hybrid DFT (HSE06) gives a neutral Sc monovacancy (V_Sc) (12-fold site) in Sc3Si [Pnma] (32-atom host supercell) an average DOS within approximately ±0.4 eV of the Fermi level of 0.806 states/eV per atom. DFT-PBEsol gives Mg3IrGa3Ge2 [P31m] an average DOS within approximately ±0.4 eV of the Fermi level of 0.333 states/eV per atom. hybrid DFT (HSE06) gives ZrPd14Au [P4/mmm] an average DOS within approximately ±0.4 eV of the Fermi level of 0.810 states/eV per atom. DFT-PBEsol predicts that a neutral Sb monovacancy (V_Sb) in Au3Ca4Sb [I4/mmm] (32-atom host supercell) has an average DOS within approximately ±0.4 eV of the Fermi level of 0.501 states/eV per atom. r2SCAN+D3(BJ)-ATM predicts that a neutral Ti vacancy (8-fold site) in Ti3Bi [C2] (32-atom cell) has an average DOS within approximately ±0.4 eV of the Fermi level of 1.018 states/eV per atom. hybrid DFT (HSE06) gives Ta substituting for Y (14-fold site) in Y6NiIn2 [P-62m] (1 in 18) an average DOS within approximately ±0.4 eV of the Fermi level of 0.859 states/eV per atom. rev-vdW-DF2 gives AlNi5SeS [Cmcm] an average DOS within approximately ±0.4 eV of the Fermi level of 0.572 states/eV per atom and an alloy formation enthalpy from the I4/mmm parent compounds Ni5AlSe2 and Ni5AlS2 of -0.776 meV per atom. DFT-PBEsol predicts that a Sn-on-Ge substitution (Sn_Ge) in Cu2Sb-type AlMnGe (doped with 25% tin) has an average DOS within approximately ±0.4 eV of the Fermi level of 0.550 states/eV per atom, a spin polarization near the Fermi level of -39.80 %, a total spin magnetic moment of the cell of 6.633 Bohr magnetons and a highest spin moment of any atom of 1.723 Bohr magnetons. DFT-PBEsol gives ordered Ta0.6Nb0.4N [P-6m2] an average DOS within approximately ±0.4 eV of the Fermi level of 0.122 states/eV per atom. TM predicts that neutral antisite Y on the Ir sublattice (Y_Ir) (next to 3 Y and 6 Zn) in ZnIrY [P31m] (27-atom host supercell) has an average DOS within approximately ±0.4 eV of the Fermi level of 0.604 states/eV per atom. optB88-vdW gives a Pd-on-Pt substitution (Pd_Pt) in Al4Pt3Rh [R3] (sublattice concentration 1/12) an average DOS within approximately ±0.4 eV of the Fermi level of 0.403 states/eV per atom. r2SCAN+rVV10 predicts that a Bi-on-Si substitution (Bi_Si) (site 4 of 4) in Ni3RuTi4Si4 [Pm] (sublattice concentration 1/8) has an average DOS within approximately ±0.4 eV of the Fermi level of 0.617 states/eV per atom.